Crystal	Space group	Case	Functional	Remark	Result
ordered Ta₁.₅Nb₁.₅W	Pmmm, #47	-	r2SCAN	-	density 14.19 g/cm³; mean distance to the nearest neighbour 2.818 Å; lattice constant a 3.261 Å; lattice constant b 4.615 Å; lattice constant c 9.248 Å; mean distance from W to its 8 nearest neighbours 2.827 Å
ordered Mg₀.₅Zn₀.₅O(11-20) surface	P3m1, #156	4.9 Å slab	PBEsol+D3	doubtful: it includes the strain energy of another functional's geometry	surface energy 1.64 J/m²
Ca₂Si₂As₃Br₃	Cm, #8	-	LDA	-	calculated band gap 0.00 eV
Ga2Al2As3Sb	R3m	-	PBE	-	elastic constant C44 32.06 GPa; Poisson's ratio (Hill average) 0.283; Vickers hardness (empirical estimate) 4.410 GPa; longitudinal speed of sound in a polycrystal 4.667 km/s; transverse speed of sound in a polycrystal 2.568 km/s; elastic Debye temperature 290.2 K
YScInN₃(100) surface	C2/m, #12	14.7 Å slab	PET-OMat-S (machine-learned potential)	-	surface energy 2.10 J/m²
WMoS₂Se₂	P-6m2, #187	neutral W vacancy (VW), 24 atoms/cell	TPSS	doubtful	net spin moment of the cell 0.001 μB
Al4SiO8	C2/m	(001) surface, 14.8 Å film	PBEsol	-	ionization potential 6.58 eV
InGa₂PAs₂	P3m1, #156	S substituting for As (SAs) (next to 1 Ga and 3 In), 12.5% S doping	PBE	-	lattice constant a 4.118 Å; lattice constant c 10.10 Å; mean distance from the doped site to its 4 nearest neighbours 2.599 Å; change in volume per atom 0.273 %